DFT results

RbV4O10 [C2/m] | PBE+U | net magnetic moment 0.07 μB per atom
HfVSSe3, sheet | GGA-PBE | net magnetic moment 0.19 μB per atom